DFT results

We ran DFT-PBEsol on Sr3TaN3 [Cmcm] (remark: doubtful) and found that its harmonic mean of the directional hole effective masses is 1.204 mₑ. We ran LDA (VWN) on rhombohedral Ca₄As₂HBr [R3̄m] and found that its harmonic mean of the directional hole effective masses is 0.690 mₑ.